Computed values

r²SCAN with HSE06 band edges gives As on O's site in HfO2 (Pca21) (on the 4a site with 3 Hf + 1 O neighbours at a mean 2.21 Å, in the growth that favours it most, with chemical potentials relative to the elements of -0.22 eV for As and -4.64 eV for O) (remark: not checked against measurements) a defect formation energy at the valence band maximum (q = +3) of -2.88 eV, a defect formation energy at the valence band maximum (q = +2) of -0.31 eV, a defect formation energy at the valence band maximum (q = +1) of 2.01 eV, a defect formation energy at the valence band maximum (q = 0) of 5.19 eV, a defect formation energy at the valence band maximum (q = -1) of 8.48 eV and a midgap formation energy of 5.05 eV. transition-state theory with Eckart tunneling on ωB97M-V//ωB97X-D3(BJ) gives the gas-phase reaction HfCpCl3 + Si(OCH3)(OSiH3)3 → Hf(CH3O)Cl3 + Si(OSiH3)3(cyclo[CHCHCHCHCH]) (second reactant: a molecular model of a methoxy group; surface modeled: silica) (remark: not checked against measurements; another of the model's groups binds in the highest saddle, which may lie too low) a log10 k_HPL at 100 °C (k in cm³/molecule/s) of -40.3, a log10 k_HPL at 200 °C (k in cm³/molecule/s) of -35.7, a log10 k_HPL at 300 °C (k in cm³/molecule/s) of -32.6 and a log10 k_HPL at 400 °C (k in cm³/molecule/s) of -30.4.